We ran r²SCAN on a thin film exposing the (100) face of AuAl intermetallic (≈13 Å thick, Al → Pb substitution at the outermost Al sites) (remark: doubtful) and found that its electronic density of states near the Fermi level (within about 0.2 eV) is 0.329 states/eV per atom.
We ran r²SCAN on the (10-11) surface plane of strontium aluminum silicide (SrAl2Si2) in P-3m1 (film thickness 9.7 Å) and found that its electronic density of states near the Fermi level (within about 0.2 eV) is 0.036 states/eV per atom.
We ran GGA-PBE on the (100) surface plane of RuNi3 intermetallic in Pmmn (film thickness 6.2 Å) and found that its electronic density of states near the Fermi level (within about 0.2 eV) is 1.855 states/eV per atom.
We ran GGA-PBEsol on the (11-20) surface plane of CoCu intermetallic in P-6m2 (film thickness 7.4 Å) and found that its electronic density of states near the Fermi level (within about 0.2 eV) is 1.111 states/eV per atom, its spin polarisation near the Fermi level is -74.25 % and its largest atomic spin magnetic moment is 1.789 μB.
When an ultrathin sheet of silver cadmium antimonide (AgCdSb3) in I4mm (3-layer-thick film) is calculated with rVV10, the electronic density of states near the Fermi level (within about 0.2 eV) is 0.480 states/eV per atom.
We ran GGA-PBEsol on the (110) surface plane of Ni in Fm-3m (film thickness 14.7 Å) and found that its electronic density of states near the Fermi level (within about 0.2 eV) is 1.744 states/eV per atom, its spin polarisation near the Fermi level is -80.40 % and its largest atomic spin magnetic moment is 0.782 μB.
We ran r²SCAN on the (100) surface of Ti3MoN2 in Imm2 (8.3 Å film) and found that its electronic density of states near the Fermi level (within about 0.2 eV) is 0.681 states/eV per atom.
When the (10-10) surface plane of stage-1 LiC6 (film thickness 11.2 Å) is calculated with GGA-PBEsol, the electronic density of states near the Fermi level (within about 0.2 eV) is 0.274 states/eV per atom.